Simulation summary

r2SCAN run on orthorhombic WLaB4 (Cmmm, no. 65) finished: bulk modulus B0 = 198 GPa
r2SCAN run on cubic Sn3Pb2Ba8Sb3O24 (Pm-3m, no. 221) finished: bulk modulus B0 = 136 GPa
r2SCAN run on LiCu4Sn (F-43m) finished: bulk modulus B0 = 107 GPa
r2SCAN run on LaGaN2 (I-42d) finished: bulk modulus B0 = 133 GPa
r²SCAN+rVV10 run on trigonal NaGeS (P-3m1, no. 164) finished: bulk modulus B0 = 35 GPa
r2SCAN run on tetragonal Ti4Sr4O11 (P4/mmm, no. 123) finished: bulk modulus B0 = 173 GPa
r²SCAN+rVV10 run on Ti5BeSb3 (P63/mcm), no spin finished: bulk modulus B0 = 130 GPa
r2SCAN run on cubic cobalt disulphide (Pa-3, no. 205) finished: bulk modulus B0 = 116 GPa [experiment: bulk modulus 118.3 GPa (cattierite, single crystal, isothermal, linear P-V fit to 3.6 GPa, static compression)]
r²SCAN+rVV10 run on tetragonal ZnMg2Sb6 (I4122, no. 98) finished: bulk modulus B0 = 36 GPa
r2SCAN run on orthorhombic Au7Pd5 (Imm2, no. 44) finished: bulk modulus B0 = 167 GPa
r²SCAN+U run on triclinic GaFe7Ba8Si4O28 (P1, no. 1) finished: bulk modulus B0 = 74 GPa
r2SCAN run on monoclinic InPb2TlSe4 (C2/m, no. 12) finished: bulk modulus B0 = 32 GPa
r2SCAN run on orthorhombic Fe2CoSe2S (Pmmn, no. 59) finished: bulk modulus B0 = 21 GPa
r2SCAN run on hexagonal titanium monoantimonide (P63/mmc, no. 194) finished: bulk modulus B0 = 86 GPa
r2SCAN run on orthorhombic HfLaSi4C2N5 (Cmc21, no. 36) finished: bulk modulus B0 = 211 GPa
r²SCAN+rVV10 run on hexagonal Ni27Sm12Sb20 (P-6, no. 174) finished: bulk modulus B0 = 112 GPa
r2SCAN run on rhombohedral Tc2Cr3C4 (R3m, no. 160) finished: bulk modulus B0 = 348 GPa
r2SCAN run on hexagonal Ta7GdO19 (P-6c2, no. 188) finished: bulk modulus B0 = 202 GPa
r2SCAN run on orthorhombic BeRh4Si2 (Pnma, no. 62) finished: bulk modulus B0 = 235 GPa
r²SCAN+U run on Rb2FeGeO4 (I-4) finished: bulk modulus B0 = 63 GPa
r2SCAN run on tetragonal Au3Pt (I4/mmm, no. 139) finished: bulk modulus B0 = 180 GPa
r²SCAN+U run on hexagonal molybdenum(III) fluoride (P6322, no. 182) finished: bulk modulus B0 = 65 GPa
PBEsol run on cubic PbDy3B (Pm-3m, no. 221) finished: bulk modulus B0 = 67 GPa
r2SCAN run on tetragonal ZrPt2O6 (P42/mnm, no. 136) finished: bulk modulus B0 = 240 GPa
r²SCAN+U run on monoclinic cobalt(IV) oxide (C2/m, no. 12) finished: bulk modulus B0 = 130 GPa
r2SCAN run on hexagonal In2Ag3Sc (P63/mmc, no. 194) finished: bulk modulus B0 = 84 GPa
r²SCAN+rVV10 run on trigonal Er2Rb3Cl9 (P-3m1, no. 164) finished: bulk modulus B0 = 19 GPa
r²SCAN+rVV10 run on trigonal hafnium molybdate (P-31c, no. 163) finished: bulk modulus B0 = 35 GPa
r2SCAN run on orthorhombic Zr2MgN3 (Pnma, no. 62) finished: bulk modulus B0 = 230 GPa
r²SCAN+rVV10 run on Ag2HgO2 (P21/c) finished: bulk modulus B0 = 43 GPa
r2SCAN run on hexagonal Hf2BAs (P63/mmc, no. 194) finished: bulk modulus B0 = 152 GPa
r2SCAN run on rhombohedral Lu3BN (R-3m, no. 166) finished: bulk modulus B0 = 101 GPa